2×1-reconstructed Si(001) with unrebonded SB steps, otherwise H-terminated, reaction SiH3Cl(g) → SiH2Cl* + H* (dissociative adsorption) at two neighbouring atoms of a step's edge (bare Si and bare Si), periodic surface cell, 4.73 nm²
functional: transition-state theory on HSE06-D3(BJ)//r²SCAN+rVV10
remark: r2SCAN+rVV10 missed its lab check on barriers; a spin crossing wasn't calculated; its electronic state is in doubt
log10 of the rate of crossing the barrier in s⁻¹ (from the gas at 1 Torr, per free site, 400 °C): 4.3
log10 of the rate of crossing the barrier in s⁻¹ (from the gas at 1 Torr, per free site, 600 °C): 4.0
log10 of the rate of crossing the barrier in s⁻¹ (from the gas at 1 Torr, per free site, 800 °C): 3.9
log10 of the rate of crossing the barrier in s⁻¹ (from the gas at 1 Torr, per free site, 1000 °C): 3.8
log10 of the rate constant of crossing the barrier in s⁻¹ (from the adsorbed state, 400 °C): 11.3
log10 of the rate constant of crossing the barrier in s⁻¹ (from the adsorbed state, 600 °C): 11.5

SiH2 on the bare (101) surface of anatase TiO2, not dissociated, surface concentration 0.86E14 cm-2
functional: r²SCAN+rVV10
remark: the gap nearly closes, so it's sensitive to the cell and method
nonlocal dispersion term of the adsorption energy: -0.20 eV
zero-point energy change on adsorption: 0.24 eV
highest harmonic wavenumber of the adsorbate: 2243 cm-1

GaP in #186, slip by 1/3[-1-123] on the (11-22) plane, interplanar spacing 1.23 Å at the slip plane
functional: r2SCAN meta-GGA
remark: not checked against measurements
unstable stacking fault energy (also relaxed sideways): 1988 mJ/m²
fraction of the slip at the energy's maximum (also relaxed sideways): 0.75

surface reaction HI* + O* → OH* + I* on the Al/Ni-terminated NiAl(110) surface
functional: RPBE//rev-vdW-DF2
remark: not checked against measurements
reaction energy (each species adsorbed separately): -1.05 eV

baddeleyite-type HfO2, O vacancy, 3-fold O site, q = 0, 1e20 cm⁻³ defects, isotropic average
functional: r²SCAN + T-matrix and Boltzmann transport
remark: this method missed its lab check; the host's anharmonic force constants fit less well than usual; a lower structure may have been missed; this charge state may not be the stable one
reduction of the lattice thermal conductivity at 300 K: 12 %
added thermal resistivity at 300 K: 10 m K/kW

(101) surface of α-cristobalite SiO2 with a single-silanol density of 4.9 nm⁻², surface O atom (bonded to Si, and to Mo of the adsorbate; 0.4 Å below the adsorbate-free surface's top heavy atom) beside the adsorbed product of the step O-MoCl4* + N2H4 → O-MoCl3(NHNH2)* + HCl (earlier: MoCl5 binds at O-H and loses Cl as HCl), adsorbate coverage of 0.61 per nm²
functional: r²SCAN ΔSCF on r²SCAN+rVV10 geometries
remark: its lab check passed, but had no case like this; the product may have lower forms
core-level O 1s binding energy (from the vacuum level of the adsorbate-free surface, calibrated to one measured line): 537.44 eV
core-level O 1s binding-energy shift (relative to the substrate's own line): -0.53 eV
initial-state part of the O 1s shift (relative to the substrate's own line): 0.58 eV
final-state (screening) part of the O 1s shift (relative to the substrate's own line): -1.11 eV

hcp Ru(0001) / C54 TiSi2(001) junction, listed from the bottom up, matched at 3:1 surface cells, strained by up to 1%, close-packed rows parallel, with a the shortest axis and c the longest
functional: r2SCAN meta-GGA
remark: this method missed its lab check; an idealized interface
work of adhesion (between the lower Ru and the upper TiSi2): 5.00 J/m²

neutral Ti atom interacting with a neutral Pb atom in vacuum, lowest state found, referenced to the free atoms
functional: scalar-relativistic LDA
remark: not checked against measurements; lacks spin-orbit coupling, which matters here
interaction energy (1.6 Å apart): 14.67 eV
interaction energy (1.8 Å apart): 4.952 eV
interaction energy (2 Å apart): 0.393 eV
interaction energy (2.2 Å apart): -1.685 eV
interaction energy (2.4 Å apart): -2.522 eV

amorphous indium-zinc oxide (1:3 In:Zn), O atom (of a hydroxyl; neighbours Zn at 2.09 Å (which has 4 O), Zn at 2.13 Å (5 O), In at 2.19 Å (6 O); H at 0.976 Å; 0.98 Å from the defect) at interstitial H (charge -1; as a hydroxyl; nearest metals Zn at 2.3 Å, Zn at 2.5 Å, Zn at 2.6 Å, In at 2.7 Å and Zn at 3.0 Å)
functional: r2SCAN meta-GGA
remark: not checked against measurements; a learned potential made the glass; it may ionize in a larger cell; metals trap two of the electrons, and in HSE06 such forms are almost never as stable as charge +1; without the cell's charged background, about 0.2 eV higher per unit of positive charge; with the core hole its sign may differ
initial-state O 1s binding-energy shift (relative to its element's mean in the defect-free film): 1.02 eV
initial-state O 1s binding-energy shift (relative to the same atom without the defect): 0.66 eV

Al2O3 in #167, (10-10) surface plane, corundum structure, 12.4 Å thick slab, relaxed (1×1) surface cell, cleaved between planes 1.15 Å apart, O-terminated on both sides, topmost O atom
functional: r2SCAN meta-GGA
remark: may depend on the slab's thickness
outward displacement from the bulk site: 0.26 Å
lateral displacement from the bulk site: 0.46 Å
Bader charge: -1.64 e
shortest O-Al distance: 1.762 Å

wurtzite AlN co-doped with Ga (8.33% of cation sites) and Y (8.33% of cation sites), fully relaxed, single Al40Ga4Y4N48 SQS, single domain
functional: HSE06 hybrid DFT
remark: the same calculation in r2SCAN+rVV10 missed its lab check
piezoelectric constant d33: 6.7 pm/V
piezoelectric constant d31: -2.8 pm/V
piezoelectric constant d15: -3.6 pm/V
piezoelectric constant d33,f of a clamped film (along c): 4.78 pm/V

CH3CC adsorbed on the Si-terminated TaSi2(10-12) surface
functional: optB88-vdW//rev-vdW-DF2
remark: the same calculation in rev-vdW-DF2 missed its lab check
formation energy (against CH4(g) and H2(g)): 2.57 eV

CH4 adsorbed on the clean W(110) surface, not dissociated, surface concentration 0.88E14 cm-2
functional: RPA@PBEsol//r²SCAN+rVV10
remark: not checked against measurements
adsorption energy (negative if bound): -0.04 eV

the reaction CH3O* → CH3* + O* on Mo/N-terminated β-Mo2N(001)
functional: r²SCAN+rVV10//rev-vdW-DF2
remark: not checked against measurements
reaction energy (each species adsorbed separately): -0.67 eV

gas-phase reaction [PbBr2]2 → 2 PbBr2
functional: a collision-limit estimate on CCSD(T)//PBE0-D3(BJ)
remark: not checked against measurements
log10 of an upper bound on the high-pressure rate constant in s⁻¹ (200 °C): 5.3
log10 of an upper bound on the high-pressure rate constant in s⁻¹ (300 °C): 7.7
log10 of an upper bound on the high-pressure rate constant in s⁻¹ (400 °C): 9.4

amorphous indium-zinc oxide (1:1 In:Zn), Zn atom (bonded to 4 O at 1.87 to 2.19 Å), pristine, quenched model 1
functional: HSE06 on r²SCAN geometries
remark: such values missed their lab check; a learned potential made the glass
quadrupole coupling C_Q of ⁶⁷Zn: -35.9 MHz

e + Rh(OH) → Rh+ + OH- + e (ion-pair production, gas phase)
functional: r²SCAN-D4//ωB97X-D3(BJ)
remark: not checked against measurements; an atom's spin-orbit lowering may be too small
thermochemical threshold energy at 0 K: 9.14 eV

HCl adsorbed on bare Ni(111), coverage 1.20 per nm², reacted: split into Cl (on Ni) and H (on Ni), 1 Cl-H bond opened
functional: vdW-DF2
remark: the same calculation in r2SCAN+rVV10 missed its lab check; other products may be lower
reactive adsorption energy from the gas (negative if exothermic): -1.35 eV

dissociation of C2HF⁺ into CF⁺ and CH in the gas phase, parent molecule: fluoroacetylene
functional: ωB97M-V//ωB97X-D3(BJ)
remark: not checked against measurements
dissociation energy at 0 K: 5.57 eV

Ru(0001) (clean surface), reaction C5HF6O2* + H2 → Hhfac + H* at a full inhibitor layer of hexafluoroacetylacetone (enol) (bound by Hhfac → C5HO2F6* + ½ H2; 2.5 per nm²), simulation cell cross-section 1.57 nm²
functional: RPBE//r²SCAN+rVV10
remark: r2SCAN+rVV10 missed its lab check on layers' densities and losses
transition-state energy (relative to the separated reactants): 0.57 eV
reaction energy (from the separated reactants to the adsorbed products): -0.32 eV
reaction energy (from the separated reactants to the separated products): -1.86 eV
desorption energy of the gaseous product: -1.54 eV

amorphous Ga-Zn oxide (Ga:Zn = 1:1), Ga atom (bonded to 4 O; 3.80 Å from the defect) at an O vacancy (charge 0; the missing O was bonded to 1 Ga and 3 Zn; nearest metals Ga at 1.6 Å, Zn at 1.8 Å, Zn at 2.5 Å, Zn at 2.7 Å and Ga at 3.6 Å)
functional: r2SCAN meta-GGA
remark: not checked against measurements; a learned potential made the glass; with the core hole its sign may differ
initial-state Ga 1s binding-energy shift (relative to its element's mean in the defect-free film): -0.15 eV
initial-state Ga 1s binding-energy shift (relative to the same atom without the defect): -0.01 eV

single W adatom on one pseudomorphic layer of Zn grown on Cu(100)
functional: r²SCAN+rVV10
remark: the adatom is metastable, as it's lower once it enters or rearranges the surface; functionals disagree on its spin; the added element's arrangement is assumed
energy change on exchange with a surface atom: -2.545 eV

MoSi2 in #139, C11b structure, uniaxial compression along [110], all other stress components relaxed
functional: r2SCAN meta-GGA
remark: past the first instability in r2SCAN
distance between the Si-Si neighbours that the load stretches most (at 16% compressive strain): 2.811 Å
distance between the Si-Si neighbours that the load stretches most (at 18% compressive strain): 2.890 Å
distance between the Si-Si neighbours that the load stretches most (at 19% compressive strain): 2.935 Å
distance between the Si-Si neighbours that the load stretches most (at 20% compressive strain): 3.001 Å

low-density amorphous structure of InGaZnO4 at 5.24 grams per cubic centimetre, Zn atom (neighbours O at 1.94, 2.05 and 2.09 Å; H at 1.54 Å; nearest metal Ga at 2.70 Å; 1.54 Å from the defect) at an O vacancy holding one H (charge -1; as H on metal; the missing O was bonded to 2 In and 2 Zn; nearest metals In at 1.7 Å, Zn at 1.8 Å, In at 2.1 Å, Zn at 2.3 Å and Ga at 3.4 Å)
functional: r2SCAN meta-GGA
remark: not checked against measurements; a learned potential made the glass; it may ionize in a larger cell; metals trap two of the electrons, and in HSE06 such forms are almost never as stable as charge +1; without the cell's charged background, about 0.2 eV higher per unit of positive charge; with the core hole its sign may differ
initial-state Zn 1s binding-energy shift (relative to its element's mean in the defect-free film): -0.10 eV
initial-state Zn 1s binding-energy shift (relative to the same atom without the defect): -0.04 eV